With TPSS, we obtain for Zn2SiO4 (space group I-42d) a conduction-band effective mass of 0.33 m_0.

Calculations on S (space group R-3, No. 148) (1.5 GPa) with r²SCAN+D3(BJ) (remark: doubtful) yield a conduction-band effective mass of 0.79 m_0.

Calculations on PbGeSi4N8 (space group I-4, No. 82) (shear strain of +3% between the [100] and [001] directions) with GFN1-xTB (tight binding) yield a conduction-band effective mass of 0.82 m_0.

Calculations on Pb5GeO8 (space group P-1, No. 2) ((001) in-plane biaxial strain of +2%, no out-of-plane cell relaxation) with r²SCAN+rVV10 (remark: doubtful) yield a conduction-band effective mass of 1.48 m_0.

Calculations on CS14 (space group R-3m, No. 166) (-1.5% (0001) biaxial strain) with LDA yield a conduction-band effective mass of 0.66 m_0.

Calculations on HgPb5S6 (space group C2/m, No. 12) with PBEsol yield a conduction-band effective mass of 0.20 m_0.

Calculations on cubic double perovskite NbAlSr2O6 (-3% (001) biaxial strain) with LAK yield a conduction-band effective mass of 0.91 m_0.

With r²SCAN+SOC, we obtain for Mo2AgLuO8 (space group P-3m1, No. 164) (15 GPa) a conduction-band effective mass of 1.53 m_0.